Simulation summary

With r²SCAN+rVV10, we obtain for KGe$_3$AsP$_2$ [#26] a nearest neighbours (Ge–P) of 2.31 Å, a nearest neighbours (Ge–As) of 2.44 Å and a nearest neighbours (K–P) of 3.23 Å.
Calculations on PbIn$_2$Te$_2$Se$_2$ [#66] with r²SCAN+rVV10 yield a nearest neighbours (In–Se) of 2.58 Å, a nearest neighbours (In–Te) of 2.81 Å and a nearest neighbours (Pb–Se) of 3.33 Å.
Calculations on AuSn$_2$Se [#166] with r²SCAN+rVV10 yield a nearest neighbours (Au–Sn) of 2.83 Å and a nearest neighbours (Sn–Se) of 2.95 Å.
With r2SCAN meta-GGA, we obtain for Ta$_2$Ni$_9$Cu [#123] a nearest neighbours (Ta–Ni) of 2.49 Å, a nearest neighbours (Ni–Cu) of 2.50 Å and a nearest neighbours (Ni–Ni) of 2.50 Å.
Calculations on La3ScSe6 [Pnnm] with r²SCAN+rVV10 yield a nearest neighbours (Sc–Se) of 2.59 Å and a nearest neighbours (La–Se) of 2.95 Å.
With r²SCAN+rVV10, we obtain for PaOI [#12] a nearest neighbours (Pa–O) of 2.30 Å and a nearest neighbours (Pa–I) of 3.25 Å.
Calculations on SrCaAsBr [#160] with r²SCAN+rVV10 yield a nearest neighbours (Ca–As) of 2.90 Å, a nearest neighbours (Sr–As) of 3.03 Å and a nearest neighbours (Ca–Br) of 3.26 Å.
Calculations on BiAlAu6 [P4/mmm, #123] with r2SCAN meta-GGA yield a nearest neighbours (Au–Al) of 2.61 Å, a nearest neighbours (Au–Au) of 2.74 Å and a nearest neighbours (Au–Bi) of 3.11 Å.